DFT results

monoclinic ZrO2 (P21/c), Cl on O's site next to a vacancy of O, charge -2, spin 1/2, on the O site with 4 Zr at a mean 2.21 Å and the O site with 3 Zr at a mean 2.09 Å, about C1 symmetry, nucleus: Zr with 6 O at 2.08 to 2.28 Å, 3.28 Å from the atom with the most spin
functional: HSE06
remark: hardly checked against measurements for such a metal; much of the isotropic part may be the PAW potential's error; the isotropic part is numerically unsure by about 3 MHz; the orbital term is left out, and may be large; the isotropic part lacks core polarization
principal ⁹¹Zr hyperfine value (smallest in size): -5.05 MHz
principal ⁹¹Zr hyperfine value (middle in size): 6.56 MHz
principal ⁹¹Zr hyperfine value (largest in size): -7.70 MHz

monoclinic HfZrO4 (#7), hafnium-site vacancy (V_Hf), polar orthorhombic phase, Hf and Zr in alternate (001) planes, charge -3, spin 1/2, about C1 symmetry, nucleus: Zr with 7 O at 2.00 to 2.31 Å, 2.14 Å from the atom with the most spin
functional: HSE06
remark: this charge is never the stable one; the isotropic part is numerically unsure by about 3 MHz; the isotropic part lacks core polarization
principal ⁹¹Zr hyperfine value (smallest in size): 10.2 MHz
principal ⁹¹Zr hyperfine value (middle in size): 12.3 MHz
principal ⁹¹Zr hyperfine value (largest in size): 13.7 MHz